Calculated properties

When a W_C center in 4H-SiC (P6_3mc) (4H, 1×10²⁰ cm⁻³ of neutral W_C(h), relaxed off-center, W_i–V_C-like, isotropic average) is calculated with HSE06 (partly with r2SCAN force constants) + T-matrix and Boltzmann transport (remark: the same calculation in r2SCAN missed its lab check; from a small supercell, whose images affect the defect strongly), the lattice thermal conductivity at 200 K is 146 W/(m K), the lattice thermal conductivity at 400 K is 85.6 W/(m K) and the lattice thermal conductivity at 600 K is 65.4 W/(m K).
When W on Ga's site in β-Ga2O3 (C2/m) (octahedral Ga site, charge +3, no free-carrier scattering, 1e20 defects/cm³, averaged over directions) is calculated with r2SCAN + T-matrix and Boltzmann transport (remark: this method missed its lab check on dopants that give free carriers; the defect's scattering is probably a little low; the change in the bonds probably reaches beyond the atoms calculated), the lattice thermal conductivity at 200 K is 14.9 W/(m K), the lattice thermal conductivity at 400 K is 8.72 W/(m K) and the lattice thermal conductivity at 600 K is 6.34 W/(m K).
We ran PBEsol (partly with r2SCAN force constants) + T-matrix and Boltzmann transport on a W_C center in C (Fd-3m) (neutral charge state, spin moment 2 μB, defect density 1×10²⁰ cm⁻³) (remark: the same calculation in r2SCAN missed its lab check; leaves out scattering by the defect's spin or reorientation; from a small supercell, whose images affect the defect strongly) and found that its lattice thermal conductivity at 200 K is 442 W/(m K), its lattice thermal conductivity at 400 K is 400 W/(m K) and its lattice thermal conductivity at 600 K is 371 W/(m K).